Calculated properties

At the r²SCAN+D4 level, Cs2KRbAs6 (Fmm2, orthorhombic) (remark: doubtful: the cell and its end members may not have kept one structure) shows an energy of mixing from CsRbAs3 and CsKAs3 in the Fmmm structure of 1.944 meV/atom.